Simulation summary

crystal	space group	theory	remark	minimum optical phonon frequency ω_min at the Γ point (imaginary modes negative) [1/cm]
Al4Co4WNbTi2	Cm	SevenNet-l3i5 (machine-learned potential)	-	53.90
C16H10ZnN4O2	P-1	r2SCAN+D3(BJ)	-	-107.4
delafossite InAgO2	R-3m	MACE-MPA-0 (machine-learned potential)	-	74.25
NiIrCrTa	Pmmm	PBEsol	-	132.1
TiCdInCl6	P312	SevenNet-l3i5 (machine-learned potential)	-	32.38
SnGeS2	R-3m	PET-OMAD-S (machine-learned potential)	-	-64.46
ordered Sr0.5Ca0.5Se2	C2/m	MACE-MPA-0 (machine-learned potential)	-	42.71
ZnHg5Se3Te3	P3m1	Stillinger-Weber (force field)	-	21.09
HfLaPO6	P312	MACE-MPA-0 (machine-learned potential)	-	94.55
Ru3Fe	I4/mmm	PBEsol	not the ground state	146.8
TaMoTiSe6	P3m1	rVV10	-	21.10
Cu2UBa2S5	C2/m	PBEsol	-	65.51